First-principles data

ZnHg₈S₃Te₆ [P31m] by r²SCAN => crystallographic density D_x 7.411 g/cm3, nearest-neighbor distance averaged over all atoms 2.651 angstrom, unit-cell edge length a 7.737 angstrom, lattice parameter c 10.94 angstrom, mean bond length at the Hg site for 4-fold coordination 2.752 angstrom, mean bond length at the Zn site for 4-fold coordination 2.642 angstrom